formula  symmetry  system  functional  remark  conduction-band effective mass [mₑ]
SrCaTi2O6  Cmmm  on the lattice of SrCaZr2O6  PBE+U  doubtful  0.88